DFT results

Task: estimate the HISS result for ICl$_{3}$ (space group P-1) (at 4 GPa).
Answer: computed band gap 3.1 eV

Task: estimate the r2SCAN-L result for RbLi2F3 (space group Immm).
Answer: computed band gap 7.7 eV

Task: estimate the PBEsol result for Sb3Se2 (space group R-3m).
Answer: volume 27 Å³/atom

Q: What does PBEsol give for Sc$_{2}$GeSi$_{2}$ (space group P4/mbm)?
A: The energy of formation is -0.7 eV/atom.

Task: estimate the r2SCAN result for Ge$_{6}$SSe$_{4}$Te (space group P3m1) (remark: doubtful: it relaxed to a cell whose proportions differ from the given one's by over 8%; without LO-TO splitting).
Answer: top optical phonon 257 cm-1

Task: estimate the PBEsol result for Ru$_{2}$SiGe$_{3}$ (space group P3m1) (remark: doubtful: the cell is unstable against strain in DFT).
Answer: elastic constant C11 185.4 GPa, elastic constant C12 126.8 GPa, elastic constant C13 65.52 GPa, elastic constant C33 121.4 GPa and elastic constant C44 -71.92 GPa

Task: estimate the r2SCAN result for AgCu2AsTe4 (space group I-42m) (+1.6% biaxial strain in the (001) plane).
Answer: lattice constant a 6.260 Å, lattice constant c 11.55 Å, density 6.017 g/cm³, mean distance to the nearest neighbour 2.605 Å, shortest distance from Te to its first shell of neighbours 2.563 Å and longest distance from Te to its first shell of neighbours 2.791 Å

Task: estimate the r2SCAN result for K$_{2}$CdO$_{2}$ (space group I4/mmm).
Answer: mean electron mass 0.74 m_e

Q: What does r2SCAN give for LuScAs$_{2}$O$_{8}$ (space group I-4m2) (+4.5% shear strain between [001] and [100]) (remark: without LO-TO splitting)?
A: The top optical phonon is 923 cm-1.

Task: estimate the rVV10 result for ZrTiV2S8 (space group C2/m).
Answer: density of states within about 0.4 eV of the Fermi level 0.523 states/eV per atom, spin polarisation near the Fermi level 67.16 %, shear modulus (Hill average) 26.90 GPa, Young's modulus (Hill average) 66.66 GPa, highest zone-centre vibration of the computed cell 345.9 cm⁻¹ and largest spin moment on one atom 0.988 μB

Q: What does PET-OMAD-S (machine-learned potential) give for TaV$_{2}$Mo$_{5}$ (space group I4/mmm) (remark: without LO-TO splitting)?
A: The top optical phonon is 297 cm-1.

Q: What does r2SCAN give for Nb$_{4}$Ni$_{4}$Si$_{3}$Ge (space group I4mm)?
A: The energy of formation is -0.7 eV/atom.

Task: estimate the MACE-MPA-0 (machine-learned potential) result for ScBiS$_{2}$ (space group C2/c) (-1.6% uniaxial strain along [010]).
Answer: energy relative to the unstrained cell 0.989 meV/atom and uniaxial stress, positive in tension -0.867 GPa

Task: estimate the PBEsol result for NaLi$_{2}$YP$_{2}$ (space group P-3m1) (on the lattice of NaLi2AcP2) (remark: doubtful).
Answer: mean electronic relative permittivity 10.70 and long-wavelength refractive index (mean over directions) 3.271

Q: What does PBEsol give for Ca3GeO (space group Imma) (remark: without LO-TO splitting)?
A: The top optical phonon is 381 cm-1.

Task: estimate the CHGNet 0.3.0+D3(BJ) (machine-learned potential) result for Sr2AsI (space group R-3m) (+3% uniaxial strain along [1-100]).
Answer: lowest optical phonon at the zone centre (negative if imaginary) 66.22 cm⁻¹

Q: What does GFN1-xTB (tight binding) give for Al$_{5}$P$_{4}$Sb (space group R3m) (+1% biaxial strain in the (0001) plane)?
A: The energy relative to the unstrained cell is 1.995 meV/atom and the mean in-plane stress, positive in tension is 1.417 GPa.

Q: What does r2SCAN+SOC give for Na2InAlSe3S (space group P1)?
A: The volume is 27 Å³/atom.

Q: What does r2SCAN give for Fr$_{4}$Au$_{4}$SeS$_{3}$ (space group Imm2)?
A: The mean electron mass is 0.37 m_e.

Q: What does PBEsol give for In$_{2}$AlP$_{3}$ (space group P-3m1) (-2% biaxial strain in the (0001) plane)?
A: The resistivity times mean free path, ρλ (along c) is 11.98 10⁻¹⁶ Ω m², the energy relative to the unstrained cell is 6.572 meV/atom and the mean in-plane stress, positive in tension is -2.849 GPa.

Task: estimate the r2SCAN result for AgCuAl$_{2}$ (space group P6$_{3}$mc) (on the lattice of IrCuAl2).
Answer: density of states within about 0.2 eV of the Fermi level 0.196 states/eV per atom

Q: What does PBEsol give for Mg$_{2}$CdZn$_{2}$S$_{5}$ (space group I-4m2) (+1.5% biaxial strain in the (001) plane)?
A: The energy relative to the unstrained cell is 1.890 meV/atom and the mean in-plane stress, positive in tension is 0.923 GPa.

Task: estimate the HSE06 result for RbKS$_{5}$ (space group Cm) (at 3 GPa).
Answer: computed band gap 2.4 eV

Task: estimate the r2SCAN result for Cu2GaBTe4 (space group I-4) (+1% uniaxial strain along [100], other dimensions held) (remark: without LO-TO splitting).
Answer: top optical phonon 476 cm-1

Task: estimate the HSE06+D3(BJ) result for Hf$_{3}$S$_{3}$Se$_{2}$Te (space group P3m1) (+2.25% biaxial strain in the (0001) plane).
Answer: computed smallest direct gap 0.792 eV

Task: estimate the r2SCAN+D3(BJ) result for IrClBr$_{3}$ (space group Cc).
Answer: lowest optical phonon at the zone centre (negative if imaginary) 42.01 cm⁻¹

Task: estimate the PBEsol result for AgNi2Cu3 (space group P6/mmm).
Answer: lowest optical phonon at the zone centre (negative if imaginary) -92.92 cm⁻¹

Q: What does PBEsol give for AgAlO$_{2}$ (space group I-42d)?
A: The computed smallest direct gap is 0.775 eV.

Task: estimate the r2SCAN result for Ga$_{2}$STe$_{2}$ (space group Imm2) (at 4 GPa).
Answer: computed smallest direct gap 1.727 eV

Task: estimate the HSE06 result for NiTa$_{7}$ (space group P4/mmm) (remark: without LO-TO splitting).
Answer: top optical phonon 198 cm-1

Q: What does PBEsol give for Ga2AlP2As (space group P-3m1) (at 4.5 GPa) (remark: without LO-TO splitting)?
A: The top optical phonon is 299 cm-1.

Task: estimate the LDA result for Cr$_{3}$Ge (space group Pm-3n) (-4.5% biaxial strain in the (111) plane).
Answer: density of states within about 0.2 eV of the Fermi level 0.729 states/eV per atom